Simulation summary

When α-cristobalite SiO2(101) (4.9 single silanols per nm²) with adsorbed GaCl (coverage 0.61 per nm², intact) is calculated with RPBE-D3//r2SCAN+rVV10 (remark: the same calculation in r2SCAN+rVV10 missed its lab check), the energy of adsorption, negative when adsorption is favorable is -0.58 eV.

We ran r2SCAN+rVV10 on H adsorbed on the clean m-HfO2(-111) surface (coverage 0.76 per nm²) (remark: not checked against measurements) and found that its energy of adsorption, negative when adsorption is favorable is -1.28 eV and its ΔE_ads relative to ½ H2(g) is 1.06 eV.

We ran r2SCAN+rVV10 on Ru(acac)3 adsorbed on Ru(0001), with a full layer of H in fcc hollows (coverage 0.63 per nm², intact) (remark: not checked against measurements) and found that its energy of adsorption, negative when adsorption is favorable is -0.90 eV.

We ran optB88-vdW//rev-vdW-DF2 on adsorbed atomic Cl on Al-terminated Al3Ti(110) (remark: the same calculation in rev-vdW-DF2 missed its lab check) and found that its Ead (negative = bound) is -3.70 eV and its formation energy ΔEf with respect to gaseous HCl and H2 is -1.50 eV.